Calculated properties

1. InSn7 (space group I-42m, No. 121): PBEsol theoretical density 7.326 g/cc, mean nearest-neighbour distance 3.020 Å, a-axis length 8.272 Å, lattice parameter c 6.265 Å, average distance from the In site to its 6 nearest neighbors 3.081 Å
2. ZrNi2P2 (space group I4/mmm, No. 139): r2SCAN theoretical density 6.968 g/cc, mean nearest-neighbour distance 2.349 Å, a-axis length 3.692 Å, lattice parameter c 9.458 Å, average distance from the Zr site to its 16 nearest neighbors 2.921 Å
3. GeSn2Se6 (space group C2/m, No. 12): r2SCAN+D3(BJ) theoretical density 5.720 g/cc, mean nearest-neighbour distance 2.631 Å, a-axis length 14.03 Å, lattice parameter b 3.750 Å, lattice parameter c 9.007 Å, β (conventional cell) 106.2 degrees
4. InAl2SbAs2 (space group P3m1): r2SCAN theoretical density 4.533 g/cc, mean nearest-neighbour distance 2.539 Å, a-axis length 4.234 Å, lattice parameter c 10.39 Å, average distance from the Sb site to its 4 nearest neighbors 2.638 Å
5. CoAuAgIn2 (space group P3m1, No. 156): r2SCAN theoretical density 10.20 g/cc, mean nearest-neighbour distance 2.707 Å, a-axis length 4.453 Å, lattice parameter c 5.625 Å, average distance from the Co site to its 11 nearest neighbors 2.816 Å
6. La2Ir2Ni (space group Immm, No. 71): r2SCAN theoretical density 11.40 g/cc, mean nearest-neighbour distance 2.714 Å, a-axis length 4.278 Å, lattice parameter b 5.674 Å, lattice parameter c 8.652 Å, average distance from the Ni site to its 4 nearest neighbors 2.541 Å
7. yttrium orthoaluminate (YAlO3) (space group R-3c, No. 167): r2SCAN theoretical density 5.391 g/cc, mean nearest-neighbour distance 1.959 Å, a-axis length 5.260 Å, lattice parameter c 12.64 Å, average distance from the Y site to its 6 nearest neighbors 2.434 Å; vs measured: YAlO3 (perovskite, Pnma): density 5.35 g/cm³ (from unit-cell volume)
8. Fe2NiPb (space group F-43m, No. 216): r2SCAN theoretical density 10.96 g/cc, mean nearest-neighbour distance 2.648 Å, a-axis length 6.116 Å, average distance from the Pb site to its 8 nearest neighbors 2.648 Å